* C4Cl3CoO4Si in R3, at 3 GPa: MACE-MPA-0+D3(BJ) (machine-learned potential) atomic volume 15.6 Å³/atom
* orthorhombic ordered Hf₀.₂₅Zr₀.₅Ti₀.₂₅O₂ in C222, #21: PBEsol (remark: without LO-TO splitting) ω_max(Γ) 812 cm-1
* MgIn2Se2Te2 in C2, -3.6% biaxial strain in the (001) plane, other dimensions held: PBEsol electron band mass 0.12 mₑ
* monoclinic RbSc₅Te₈ in C2/m, #12: SOGGA11 calculated bandgap energy 0.46 eV
* Ga2AlB2As5 in R3m: MGGAC calculated direct band gap 0.851 eV
* BiTiF6 in R-3: SCAN+rVV10 density of states N(E) averaged over approximately E_F ± 0.2 eV 0.643 states/eV per atom, near-E_F spin polarization 100 %, maximum local spin moment 0.894 μB
* trigonal C₇Ge₈Si in P3m1, #156, +0.8% (0001) biaxial strain: r2SCAN+rVV10 density of states N(E) averaged over approximately E_F ± 0.4 eV 0.226 states/eV per atom, E_strain 1.243 meV atom⁻¹, direction-averaged in-plane stress σ_ip (positive for tension) 2.110 GPa
* LaPt5As in P4/mmm: PET-OMat-S (machine-learned potential) bulk modulus K 151 GPa
* tetragonal GeIr₂LaSi in I4mm, #107: rMS-RPBEl heat of formation -0.92 eV atom⁻¹
* Hf4Ti2SiGe3 in Amm2, -2.4% uniaxial strain along [100]: SOGGA atomic volume 17.1 Å³/atom
* monoclinic AlLuO₈Ta₂ in P2, #3: HSE06 calculated bandgap energy 5.26 eV
* tetragonal Cl₅K₃Mn in I4/mcm, #140, treated as non-magnetic: r²SCAN energy referenced to the solution from a ferromagnetic initial guess 4232 meV per Mn atom